Computed values

crystal	symmetry	theory	remark	total magnetic moment per atom [μ_B/atom]	lab value
InBiF8	P2_1/c	HSE06+D3	-	0.00	-
Hg2CaO2	P6_3/mmc	DFT-r2SCAN	-	0.00	-
Fr2Sr2Ta3O10	I4/mmm	r2SCAN+rVV10	-	0.00	-
orthorhombic zinc silicon nitride	-	DFT-HSE06	-	0.00	-
Be2ZnBaO4	P-62c	DFT-r2SCAN	-	0.00	-
ferric molybdate	P-1	r2SCAN+U+rVV10	-	0.00	-
BeAl15Hf7O40As	P1	r2SCAN0	-	0.00	-
Os2La4Si2SbO2Br	P4/nmm	r2SCAN+rVV10	-	0.00	-
Sn2Rb4Te7	C2/c	r2SCAN+rVV10	-	0.00	-
aluminum tetraoxycarbide	Cmc2_1	DFT-r2SCAN	-	0.00	-
rock salt zinc(II) oxide	-	r2SCANh	-	0.00	ZnO (P63mc): saturation moment per atom 0.0045 μB (298 K, defect-induced magnetism, 480 nm thick film, maximum versus thickness; bulk is diamagnetic, SQUID magnetometry)
In2YNa3S6	C2/m	DFT-r2SCAN	-	0.00	-
TiWC2	R-3m	DFT-r2SCAN	-	0.00	-
YLa2B3O9	C2/c	DFT-r2SCAN	-	0.00	-
SmZrN2	R-3m	DFT-PBEsol	4f moments left out	0.00	-
Zr8Cu3N8S6	R-3m	DFT-r2SCAN	-	0.00	-
CuSiAsS	R3m	DFT-HSE06	-	0.00	-
o-Ni4B3	-	DFT-r2SCAN	-	0.00	-
PbPd4P8	P-1	DFT-r2SCAN	-	0.00	-
ScHfAu4	Cmmm	DFT-r2SCAN	-	0.00	-
Pt5ScGe	I4/mmm	DFT-r2SCAN	-	0.00	-
ScMg2Sr2LiN4	P2_1	DFT-r2SCAN	-	0.00	-
TaTi2C2Sb2	R-3m	DFT-r2SCAN	-	0.00	-
SmCoGe2	Cmcm	DFT-r2SCAN	4f moments left out; the magnetic order is undecided	0.20	-
HfLiNaN2	P3m1	DFT-r2SCAN	-	0.00	-
WTaZr2C4	P6_3/mmc	DFT-r2SCAN	-	0.00	-
Zr2HfPS4	R-3m	DFT-r2SCAN	-	0.00	-
ordered Mg0.25Zn0.75O	R3m	DFT-HSE06	-	0.00	-
RhPd2Au3Be4	Amm2	DFT-r2SCAN	-	0.00	-
OsZnO4	Cmmm	DFT-r2SCAN	-	0.00	-
indium(III) nitride	P4_2/mnm	r2SCAN+rVV10	-	0.00	-
TaMgN2	I4_1/amd	r2SCAN+rVV10	-	0.00	-